InSc4N5 (space group #166) (-1% isotropic strain within the (0001) plane) was studied in LDA, where its volume per atom equals 11.0 Å3/atom. SnCd2Ag4Mg (space group #166) was studied in PBE, where its volume per atom equals 20.0 Å3/atom. Y3AlN4 (space group R-3m) was studied in WC, where its volume per atom equals 12.9 Å3/atom. Sr2BiNbO6 (space group Pmm2) was studied in MACE-MPA-0 (machine-learned potential), where its volume per atom equals 17.5 Å3/atom.